First-principles data

HSE06-D3(BJ)//r²SCAN+rVV10 with a ωB97M-V cluster correction gives the etch step (*O)SiF3 + COF2(g) → *OCOF + SiF4(g) (COF2 breaking the last Si-O back bond; once the site has reacted with 1 HF) on non-crystalline SiO2 bearing 4.1 fluorine atoms per nm² (Si site with initial Si-F bond lengths of 1.56, 1.57 and 1.57 Å and Si-O of 1.61 Å, cleavage of the 1.61 Å bond, 1.45 nm² surface cell) (remark: not checked against measurements; one patch of a glass that a learned potential made; one site of one small amorphous model; the surface is metastable, as it has a lower form) a reactant adsorption energy (negative if bound) of -0.21 eV, a ΔE (separated reactants → separated products) of -0.26 eV, a ΔE_rxn from isolated reactants to adsorbed products (before desorption) of -0.68 eV and an E_des of the gaseous product of 0.42 eV. rev-vdW-DF2//r²SCAN+rVV10 predicts that the reaction O-H* + SiMe3(NC4H8) → O-SiMe3* + pyrrolidine (first ligand exchange) on hydroxylated α-Al2O3(0001) with 15.3 bridging OH/nm² (in-plane supercell area 1.37 nm²) (remark: not checked against measurements) has an adsorption energy before reaction (negative if bound) of -0.77 eV, a ΔE_rxn from the separated reactants to the separated products of -0.37 eV, an energy of reaction from isolated reactants to adsorbed products, before any product desorbs of -0.75 eV and a desorption energy of the volatile product of 0.38 eV. HSE06-D3(BJ)//r²SCAN+rVV10 gives the reaction BH3(g) → BH2* + H* (dissociative adsorption) at the two atoms of one dimer (bare Si and bare Si) on bare Si(001)-2×1 surface with one C atom occupying the closest equivalent top-layer position that has no bond to the site (in-plane supercell area 2.36 nm²) (remark: not checked against measurements) an adsorption energy before reaction (negative if bound) of -2.15 eV and an energy of the product relative to the separated reactants of -2.10 eV. HSE06-D3(BJ)//r²SCAN+rVV10 predicts that the reaction Si2H6(g) → Si2H5* + H* (dissociative adsorption) at the two atoms of one dimer (bare Ge and bare Ge) on clean Ge(001)-2x1 with its in-plane lattice constant changed by +1.5% (in-plane supercell area 2.64 nm²) (remark: not checked against measurements) has an adsorption energy before reaction (negative if bound) of -0.75 eV and an energy of the product relative to the separated reactants of -1.95 eV. HSE06-D3(BJ)//r²SCAN+rVV10 gives the etch step (*Si)3Si• + Cl2(g) → (*Si)3SiCl + Cl(g) (the dangling bond taking Cl from Cl2) on (111) surface of silicon with every outermost atom terminated by a single hydrogen atom (A_cell = 1.15 nm²) (remark: not checked against measurements; without the halogen atom's spin-orbit coupling) a reactant adsorption energy (negative if bound) of -0.28 eV. HSE06-D3(BJ)//r²SCAN+rVV10 predicts that the reaction Si2H6(g) → Si2H5* + H* (dissociative adsorption; Si2H5 goes to the Ge atom and H to the Sn atom) at the two atoms of one dimer (bare Ge and bare Sn) on otherwise H-covered Ge(001)-2×1 (2.56 nm² cell) (remark: not checked against measurements) has an adsorption energy before reaction (negative if bound) of -0.62 eV and an energy of the product relative to the separated reactants of -1.53 eV. RPBE//r²SCAN+rVV10 gives the etch step (*N)2(*NH)SiF + CHF3(g) → (*N)2SiF2···*NH(CHF2) (CHF3 adding across the Si-N back bond (to *NH)) on β-phase Si3N4 (0001) surface functionalized with fluorine at 6.0 atoms/nm² and NH at 6.0 groups/nm² (A_cell = 1.50 nm²) (remark: not checked against measurements) a reactant adsorption energy (negative if bound) of 0.25 eV, an E(product) − E(separated reactants) of 4.28 eV and a reaction energy from separated reactants to product at the most favorable site found of 2.99 eV. HSE06-D3(BJ)//r²SCAN+rVV10 predicts that the reaction NH3(g) + CH3* → NH2* + CH4(g) (exchange with a surface group; the molecule's H atom bonds to the surface group's C atom, and the rest of the molecule stays on the surface) at a surface Ga atom on otherwise clean Al0.25Ga0.75N(10-10) surface (next to an H-covered N atom, in-plane cell area 1.29 nm²) (remark: not checked against measurements; one random arrangement of the alloy) has an adsorption energy before reaction (negative if bound) of -1.68 eV, a ΔE_rxn from the separated reactants to the separated products of -0.40 eV, an energy of reaction from isolated reactants to adsorbed products, before any product desorbs of -0.70 eV and a desorption energy of the volatile product of 0.30 eV. RPBE//r²SCAN+rVV10 predicts that the etch step *Hf + *NH2 + HF(g) → *Hf-F + NH3(g) (HF turning NH2 into NH3) on aminated monoclinic HfO2(001), with 3.8 bridging NH2 and 3.8 bridging OH per nm² (1.06 nm² cell) (remark: not checked against measurements; the surface is metastable, as it has a lower form) has an adsorption energy before reaction (negative if bound) of 0.08 eV, a ΔE_rxn (separated reactants → separated products) of -0.80 eV, a best-site net reaction energy including product desorption, relative to the separated reactants of -1.26 eV and an energy of reaction from the isolated reactants to the adsorbed products, without desorption of -1.14 eV. RPBE//r²SCAN+rVV10 gives the etch step *GaCl + HCl(g) → *GaCl-Cl + H (on 1 N) (HCl splitting its H-Cl bond; once the site has reacted with 1 HCl) on clean (10-10) facet of GaN (A_cell = 0.99 nm²) (remark: not checked against measurements) a reactant adsorption energy (negative if bound) of -0.21 eV. RPBE//r²SCAN+rVV10 predicts that the reaction O-In(acac)2* + H2O → O-In(OH)(acac)* + Hacac (co-reactant's ligand exchange; following O-H* + In(acac)3 → O-In(acac)2* + Hacac; the grafted In is bonded to two O of the surface) on amorphous InGaZnO4 surface with an OH density of 6.9 nm⁻² (in-plane supercell area 1.16 nm²) (remark: not checked against measurements; one patch of a glass that a learned potential made) has an adsorption energy before reaction (negative if bound) of -0.65 eV, a ΔE_rxn from the separated reactants to the separated products of 0.14 eV, an E(separated products, best site found) − E(separated reactants) of 0.09 eV, an energy of reaction from isolated reactants to adsorbed products, before any product desorbs of 0.38 eV and a desorption energy of the volatile product of -0.24 eV. HSE06-D3(BJ)//r²SCAN+rVV10 predicts that the reaction Si-H* + BCl3 → Si-BCl2* + HCl (ligand exchange on a hydrogen-ended surface) on hydrogen-terminated (100) surface of Si0.5Ge0.5 (2×1 reconstruction, one H per dimer atom) (in-plane supercell area 1.22 nm²) (remark: not checked against measurements; one random arrangement of the alloy) has an adsorption energy before reaction (negative if bound) of -0.38 eV, a ΔE_rxn from the separated reactants to the separated products of 0.41 eV, an energy of reaction from isolated reactants to adsorbed products, before any product desorbs of 0.21 eV and a desorption energy of the volatile product of 0.21 eV.